Task: estimate the r²SCAN+rVV10 result for C20H12Cd3N14S6(110) surface (P-1, triclinic) (outermost layer S (out of CS), subsurface C (out of CS) and CdCN, from the bulk band edges).
Answer: ionization potential 6.5 eV

Q: What does r²SCAN+rVV10 give for sodium tetrabromogallate(011) surface (Pnma, orthorhombic) (outermost layer Br, subsurface Br and Br, from the bulk band edges)?
A: The ionization potential is 7.3 eV.